Calculated properties

r²SCAN molecular dynamics run on hydroxylated monoclinic HfO2(001), with 7.6 bridging OH per nm², then modified (OH replaced by Br: 3.8 per nm²), recoil ejection of HfBr from the surface, 11.91 eV recoil along the outward surface normal applied to HfBr as a unit, bridging ligands included, 5 Hf-O and 1 Br-Hf surface bonds, Hf 2.60 Å beneath the topmost atom, 1.06 nm² supercell, T = 0 K, single MD trajectory (remark: may be off, as the trajectory didn't conserve energy well) finished: PE gain (t = 17.8 fs) = 1.61 eV, PE gain (t = 37.3 fs) = 3.90 eV, PE gain (t = 61.3 fs) = 5.89 eV, PE gain (t = 91.3 fs) = 7.62 eV, PE gain (t = 130.3 fs) = 8.58 eV, PE gain (t = 187.3 fs) = 8.31 eV
r²SCAN molecular dynamics run on initially clean asymmetric-dimer Si(100)-p(2×2) with HCl added to a coverage of 6.8 × 10¹⁴ cm⁻², recoil ejection of Cl from the surface, single trajectory, topmost Cl bonded to 1 surface Si atom and given 4.811 eV of kinetic energy along the outward normal, 1.18 nm² supercell, T = 0 K finished: PE gain (t = 10.19 fs) = 0.51 eV, PE gain (t = 22.07 fs) = 1.35 eV, PE gain (t = 35.23 fs) = 2.02 eV, PE gain (t = 57.23 fs) = 2.71 eV, PE gain (t = 116.63 fs) = 3.34 eV, PE gain (t = 233.23 fs) = 3.37 eV
r²SCAN molecular dynamics run on initially adsorbate-free Al(110) slab with F added at an areal density of 8.9 nm⁻², recoil ejection of AlF from the surface, AlF with its shared ligands kicked outward normal to the surface, its Al bonded to 7 surface Al atoms and its F atoms making 1 bonds to surface Al, Al 4.31 Å under the uppermost atom, 0.90 nm², 0 K, one run at 6.032 eV recoil finished: PE gain (t = 206.67 fs) = 4.20 eV, PE gain (t = 321.09 fs) = 4.46 eV, PE gain (t = 422.43 fs) = 4.69 eV, PE gain (t = 474.73 fs) = 4.76 eV, PE gain (t = 517.23 fs) = 4.56 eV, PE gain (t = 559.73 fs) = 4.41 eV
r²SCAN molecular dynamics run on reconstructed bare β-Si3N4(0001), one impact of a neutral 50 eV Ar atom, target at 0 K, bombarded at normal incidence, line of incidence 1.78 Å from N (0.8 Å below the surface) and 0.46 Å from Si (1.9 Å below), depth zero at the highest host atom, negative on the vacuum side (remark: one trajectory, not a mean) finished: PE gain (t = 217.5 fs) = 10.35 eV, PE gain (t = 260.1 fs) = 9.66 eV
r²SCAN molecular dynamics run on initially bare TiN(111), ending in Ti, then modified (N replaced by 3 Cl: 3.2 per nm²), recoil ejection of Cl from the surface, individual trajectory of chlorine recoiling perpendicularly outward from the very top of the slab, initial kinetic energy 5.047 eV, 3 Cl–Ti bonds to the surface, 0 K, 0.93 nm² cell finished: PE gain (t = 10.07 fs) = 0.68 eV, PE gain (t = 21.82 fs) = 1.69 eV, PE gain (t = 35.43 fs) = 2.50 eV, PE gain (t = 48.54 fs) = 3.05 eV, PE gain (t = 65.38 fs) = 3.49 eV, PE gain (t = 85.03 fs) = 3.73 eV
r²SCAN molecular dynamics run on amorphous SiO2 with 4.1 Si-CH3 per nm², one impact of a neutral 50 eV Ar atom, incident along the normal, on a line that passes 0.98 Å from H 1.2 Å above the top and 1.54 Å from H 1.4 Å above the top, slab at 0 K, depths below the host's highest atom, negative above it (remark: the total energy wasn't well conserved; one trajectory, not a mean; a learned potential made the glass) finished: PE gain (t = 310.5 fs) = 15.21 eV